Compound  Space group  Case  Method  Calculated Kane energy of the transition across the least direct gap [eV]
tetragonal KAg2PS4  I-42m, No. 121  gap: HSE06, wavelength: 1064, thickness: 500  r²SCAN  0.00